First-principles data

Task: estimate the r2SCAN result for rhombohedral SnBa$_{3}$S$_{4}$O (R3m, rhombohedral) (remark: doubtful).
Answer: hole mass (harmonic mean over directions) 1.081 m_e